DFT results

amorphous InGaZnO4 (cooled at 270 K/ps), O atom (neighbours Zn at 2.00 Å (which has 4 O), In at 2.10 Å (6 O), In at 2.22 Å (6 O), In at 2.22 Å (6 O)), defect-free, quenched sample 6, 1 eV broadening, energy scale calibrated to ZnO's measured peak by LAK with a full core hole on r²SCAN geometries (remark: not checked against measurements; a learned potential made the glass) => absolute height of the 1st of 2 peaks in the oxygen K-edge absorption spectrum 1.35 Mb, oxygen K-edge photoabsorption cross section at peak 2 of 2 0.78 Mb
a-In–Ga–Zn–O with cation ratio In:Ga:Zn = 1:4:1, O atom (of a hydroxyl; neighbours Ga at 1.91 Å (which has 4 O), Ga at 1.93 Å (5 O); H at 0.983 Å; 0.98 Å from the defect) at interstitial H (charge +1; as a hydroxyl; nearest metals Ga at 2.4 Å, Ga at 2.4 Å, Ga at 2.8 Å, Zn at 2.9 Å and Ga at 3.0 Å), 1 eV broadening, energy scale calibrated to ZnO's measured peak by r²SCAN with a full core hole (remark: not checked against measurements; a learned potential made the glass) => O K-edge XAS cross section at the maximum of the sole peak 1.56 Mb